Calculated properties

Q: What does r²SCAN give for Na4PmTb3S8 (space group R-3m)?
A: The enthalpy of formation is -2.13 eV atom⁻¹.